formula  space group  system  method  remark  result
beta-Si$_3$N$_4$  P6$_3$/m  sodium interstitial defect, each chemical potential set to the energy per atom of the pure element  rev-vdW-DF2 with HSE06 band edges  a lower state may be missing; not checked against measurements  energy of defect formation with the Fermi level at the gap centre 0.36 eV; favored charge state for the Fermi level at the gap center 1 e
gas-phase abstraction SiH(N(CH3)2)3 + OH → Si(N(CH3)2)3 + H2O  -  -  PW6B95-D3(BJ)//ωB97X-D3(BJ)  -  enthalpy change of the reaction at 298 K -99.6 kJ/mol
a parallel bilayer of GaS on H-MoTe2 in AbA CaaC stacking  -  sites lettered from the bottom, anions in capitals, strained to a common lattice  HSE06-D3(BJ) on r2SCAN+rVV10 geometries  not checked against measurements; sensitive to the layer spacing, which this method didn't relax  energy relative to AbA BccB stacking 16.76 meV per unit cell
Pd$_4$S  P-42$_1$c  after r2SCAN structural relaxation  LAK + Boltzmann transport with a constant relaxation time  the same calculation in r2SCAN missed its lab check on Hall coefficients for a constant mean free path; the mean Hall coefficient's sign depends on the scattering that is assumed  ordinary low-field Hall coefficient R$_H$ for B ∥ a at 295 K (negative for electrons) 2.32 ×10⁻¹⁰ m³/C; ordinary weak-field Hall coefficient at 295 K with the field along the c axis (negative for electron-like carriers) -5.04 ×10⁻¹⁰ m³/C; ordinary R$_H$ at 295 K (low-field limit, directional average, negative if electron-like) -0.130 ×10⁻¹⁰ m³/C
CH$_3$OH(ads) → CH$_2$OH(ads) + H(ads) on NiSi(010) (Ni/Si termination, b < a < c)  -  -  RPBE//rev-vdW-DF2  not checked against measurements  reaction energy with each species adsorbed separately -0.22 eV
dissociation of W(C$_2$H$_4$)(CO)$_5$⁺ into W(C$_2$H$_4$)(CO)$_4$⁺ and CO in the gas phase  -  -  ωB97M-V//ωB97X-D3(BJ)  not checked against measurements; far from the other functionals  reaction energy for dissociation at 0 K 1.56 eV
surface step AlH(CH$_3$)$_2$I* + Cu* ⟶ Al(CH$_3$)$_2$I* + CuH* on θ-CuAl$_2$(001) terminated by Al  -  -  RPBE//rev-vdW-DF2  the surface itself rearranges; only an estimate, as no saddle converged  energy barrier measured from the isolated adsorbed reactants 1.02 eV
monoclinic (P21/c) HfO2 with La on 6.25% of the cation sites and Nb on 6.25% of the cation sites  -  clamped to the polar phase's (001) plane at -2% biaxial strain, in its own lowest orientation, one quasi-random Hf28La2Nb2O64 cell  DFT (r2SCAN)  not checked against measurements  ε$_r$^S (static, mean) 19.3; static permittivity normal to the film at fixed strain, with its long axis along the film's normal and its twofold axis in the film's plane 16.0; tr(ε$_∞$)/3 4.68; lowest eigenvalue of the clamped static dielectric tensor 15.6; intermediate principal value of the clamped static dielectric tensor 20.1; highest principal static k value at fixed strain 22.1
Cu (111), bare  -  tricarbonyl(trimethylenemethane)ruthenium adsorbed on a full inhibitor layer of hexanethiol (bound by HexSH → C6H13S* + ½ H2; 6.1 per nm²), less one molecule per cell,, 1.48 nm² periodic slab model  r2SCAN+rVV10  -  minimum molecule–inhibitor H–H distance 2.27 Å; precursor Ru height above the top non-hydrogen atom of the undisturbed layer 2.0 Å; net QTAIM (Bader) charge of the adsorbed species -0.01 e
a-InGaZnO (In:Ga:Zn = 5:1:6)  -  O atom (bonded to 3 In and 1 Zn; 3.07 Å from the defect) at interstitial H (charge -1; as H on metal; nearest metals Zn at 1.7 Å, In at 2.0 Å, In at 2.8 Å, In at 3.0 Å and Zn at 3.1 Å)  DFT (r2SCAN)  such values missed their lab check; a learned potential made the glass; usually not the lowest form at this charge  ¹⁷O QCC (C_Q) 1.37 MHz; asymmetry η$_Q$ of the quadrupole coupling tensor 0.38
aqueous oxidation of the Si-H bond of Si(SiH3)3-H (a cluster model of silicon) by H2O2 with F⁻  -  3 further explicit waters, etchant at 1 mol/L, its parts already together, an alternative to the lowest path found, multistep oxidation  ωB97M-V/C-PCM//B3LYP-D4  this method missed its lab check  overall free-energy barrier ΔG‡ (25 °C, largest climb from the reactants or any earlier minimum) 137.2 kJ/mol
MoOBr$_4$ on (110)-oriented tetragonal MoSi$_2$ with a mixed Mo/Si terminating layer  -  -  optB88-vdW//rev-vdW-DF2  the same calculation in rev-vdW-DF2 missed its lab check  chemisorption or physisorption energy (negative if bound) -5.52 eV; formation energy ΔE$_f$ with respect to solid molybdenum and gaseous HBr, H$_2$O and H$_2$ -6.93 eV
protonolysis reaction WOCl$_4$(g) + HI(g) → WOCl$_3$I(g) + HCl(g)  -  -  r2SCAN-D4//ωB97X-D3(BJ)  the same calculation in ωB97M-V missed its lab check on activation energies  activation enthalpy at 298 K relative to the separated reactants on the singlet surface 36.9 kJ/mol
GaAl$_7$N$_8$  Cm  iron incorporated on the gallium sublattice, ordered alloy, chemical potentials referenced to the elemental phases  rev-vdW-DF2 with HSE06 band edges  not checked against measurements  energy of defect formation with the Fermi level at the gap centre 2.00 eV; favored charge state for the Fermi level at the gap center 0.00 e
Si(100)-(2×1), with one H on each dimer atom  -  (tert-butyl)phosphine adsorbed, 1.18 nm² cell, gas at 10 Pa  transition-state theory on ωB97M-V//r2SCAN+rVV10  not checked against measurements  log10(θ) at adsorption-desorption equilibrium for the intact molecule, 250 °C, reactions ignored -8.7
zero-bias (short-circuit) capacitor with Mo(110) contacts on both sides of a P21/c ZrO$_2$(001) layer  -  8 cation planes thick, clamped to the polar phase's lattice, twofold axis a along the polar phase's long axis, bcc Mo strained to fit the film, abrupt single-domain model, at the wider of its two interfaces  r2SCAN+rVV10  not checked against measurements; the film reconstructed here  vertical distance between the outermost film cations and the electrode's surface plane 2.76 Å; interface-plane rumpling on the electrode side 0.30 Å; Q$_{Bader}$/A of the electrode's nearer half 1.54 e/nm²; mean Bader charge on the outermost oxygen atoms of the film -1.28 e; signed distance from the film's outermost cation plane to its outermost oxygen atom (outward positive) 1.29 Å